First-principles data

Formula & System & Method & Remark & Result \\
\hline
gaseous InMeEt & name: ethyl(methyl)indium & ωB97M-V//ωB97X-D3(BJ) & - & In 5p share of the extra electron's orbital in the relaxed anion 34 %; In 5s share of the extra electron's orbital in the relaxed anion 30 %; C 2p share of the extra electron's orbital in the relaxed anion 20 %; H 1s share of the extra electron's orbital in the relaxed anion 5 %; C 2s share of the extra electron's orbital in the relaxed anion 4 %; share of the extra electron's orbital in the relaxed anion that lies outside the free atoms' occupied shells 7 % \\
bare Mo(110) slab & reaction ZnEt2 → ZnC2H5* + C2H5* (ZnEt2 = diethylzinc), 1.12 nm² supercell, gas pressure 10 Pa & transition-state theory on optB88-vdW//r2SCAN+rVV10 & r2SCAN+rVV10 missed its lab check on sticking probabilities; from a constrained structure, not a true saddle; with estimated vibrations & log10 of the net rate per site in s⁻¹, ignoring competing reactions (150 °C) -9.5; log10 of the net rate per site in s⁻¹, ignoring competing reactions (250 °C) -5.3; log10 of the net rate per site in s⁻¹, ignoring competing reactions (350 °C) -2.6; log10 of the net rate per site in s⁻¹, ignoring competing reactions (450 °C) -1.8 \\
a-InGaZnO$_4$ cooled at a rate of 3 × 10¹² K/s & Ga atom (with a share of the trapped electrons; neighbours O at 1.87, 1.87 and 1.98 Å; nearest metal In at 2.60 Å; 1.51 Å from the defect) at an O vacancy holding one H (charge -1; as H on metal; the missing O was bonded to 2 In and 1 Ga; nearest metals Ga at 1.5 Å, In at 1.8 Å, In at 2.3 Å, Zn at 3.1 Å and Zn at 3.2 Å) & r2SCAN & not checked against measurements; a learned potential made the glass; it may ionize in a larger cell; metals trap two of the electrons, and in HSE06 such forms are almost never as stable as charge +1; without the cell's charged background, about 0.2 eV higher per unit of positive charge; with the core hole its sign may differ & initial-state Ga 1s binding-energy shift (relative to its element's mean in the defect-free film) 0.02 eV; initial-state Ga 1s binding-energy shift (relative to the same atom without the defect) 0.05 eV \\
monoclinic (P21/c) HfO$_2$ with Y on 3.12% and Sc on 3.12% of cation sites and compensating vacancies on 1.56% of O sites & zero external stress, random alloy modelled by one Hf$_{30}$YScO$_{63}$ SQS & r2SCAN & not checked against measurements & energy relative to the polar Pca21 phase -56.6 meV per formula unit \\
Cl on O's site in amorphous In-Zn oxide (In:Zn = 1:1) & mean over sites & HISS & a learned potential made the glass; not checked against measurements; some sites trap no further electrons; some of its traps are shallow in r2SCAN, and may ionise in a larger cell & transition level below conduction band (+1/-1) -0.82 eV \\
a-InGaZnO (In:Ga:Zn = 1:1:2) & Ga atom (bonded to 4 O; 2.34 Å from the defect) at interstitial H (charge +1; as a hydroxyl; nearest metals Ga at 2.3 Å, Zn at 2.4 Å, Ga at 2.7 Å, Zn at 2.9 Å and Ga at 3.6 Å) & LAK on r2SCAN geometries & such values missed their lab check; a learned potential made the glass & quadrupole coupling C_Q of ⁷¹Ga -17.3 MHz \\
the aqueous cleavage of the Si-N bond of Si(OSiH3)(NH2)2-NHSiH3 (a cluster model of silicon oxynitride) by HF & 3 further explicit waters, etchant at 1 mol/L, associative path & ωB97M-V/C-PCM//B3LYP-D4 & this method missed its lab check; in ωB97M-V/SMD it lies below a neighboring minimum, so is no barrier from that side & Gibbs energy of the third transition state relative to the separated reactants (H transfer, 25 °C) -16.2 kJ/mol \\
CO2 adsorbed on Si-terminated PtSi(011) (axes b < a < c) & - & rev-vdW-DF2 & this method missed its lab check on binding energies & harmonic free energy of adsorption at 10 Pa (200 °C) 0.65 eV; harmonic free energy of adsorption at 10 Pa (300 °C) 0.89 eV; harmonic free energy of adsorption at 10 Pa (400 °C) 1.12 eV \\
C (interstitial) at the CoSi$_2$(111)∥Ti(0001) coincidence interface (CoSi$_2$ termination: Si) & one solute per 0.86 nm² of interface, lattice-matched at 7:12 surface cells with a 10.9° twist, mismatch strain of -2.2% and -2.2% taken up by Ti & RPBE & the same calculation in r2SCAN missed its lab check; an idealized interface, with no sites tried inside the Ti; the partner has distorted; the fracture surfaces are metastable; the interface was relaxed in a higher electronic state; the conductor would break within itself first & Rice-Wang change in the work of separation per solute atom (negative if embrittling) (solute on the CoSi2 fracture surface) 3.48 eV \\
the gas-phase dissociative electron attachment e⁻ + SiHF2I → SiHFI + F⁻ & - & r2SCAN-D4//ωB97X-D3(BJ) & not checked against measurements & thermochemical threshold energy at 0 K 3.21 eV \\
a Ge dangling bond (backed by three O) near the interface of GeO2 on Ge(001) & 3.7 Å into the amorphous GeO2 from interface 2, total charge 0, reaction: Ge• + NH3 → Ge-NH2 + H & r2SCAN+rVV10 & one path at one site in one model; the bonds that change differ from those named; an end point may not be fully relaxed; not checked against measurements & energy of the transition state relative to the neutral dangling bond alone and NH3 in the gas 0.91 eV \\
gaseous Ru(CO)2⁺ & cation of: dicarbonylruthenium & ωB97M-V//ωB97X-D3(BJ) & - & ground-state spin multiplicity 2 \\
CH4 adsorbed on α-quartz SiO2(0001) with 9.7 geminal silanols per nm² & coverage 0.70 per nm², intact & CCSD(T)-corrected RPA+rSE//r2SCAN+rVV10 & this method missed its lab check & adsorption energy (negative if bound) -0.11 eV \\
reaction AlH3(N(CH3)3)* → AlH3* + N(CH3)3* on Al/Ni-terminated NiAl(110) precovered with 2.4 acac per nm² & 1.64 nm² cell, acac: acetylacetonate & RPBE//rev-vdW-DF2 & the clean surface's cell may differ in width; the clean surface's value is doubtful & energy of the transition state less that on the clean surface, both relative to the gas 0.63 eV \\
a-InGaZnO (In:Ga:Zn = 1:4:1) & O atom (bonded to 1 Ga and 3 Zn; 3.55 Å from the defect) at an O vacancy holding one H (charge +1; as H on metal; the missing O was bonded to 3 Ga; nearest metals Ga at 1.8 Å, Ga at 2.0 Å, Ga at 2.2 Å, Ga at 3.1 Å and Zn at 3.1 Å) & r2SCAN & such values missed their lab check; a learned potential made the glass & quadrupole coupling C_Q of ¹⁷O 2.70 MHz; field-gradient asymmetry η 0.84 \\
substrate-free film of 6 cation layers cut parallel to (10$\bar{1}$0) from a wurtzite-type ZnO crystal (P63mc) & bare 2×1 slab & r2SCAN+rVV10 & not checked against measurements & mean bond length in cation layer 1 (counted from the surface, mean of both faces) 1.923 Å; mean bond length in cation layer 2 (counted from the surface, mean of both faces) 1.969 Å; mean bond length in cation layer 3 (counted from the surface, mean of both faces) 1.969 Å \\